[r2SCAN meta-GGA] Ba2Ni2Ga3 (C2/m): interband ε2 (0.5 eV) = 61, interband ε2 (0.75 eV) = 37, interband ε2 (1 eV) = 24, interband ε2 (1.25 eV) = 19, interband ε2 (1.5 eV) = 20, interband ε2 (2 eV) = 16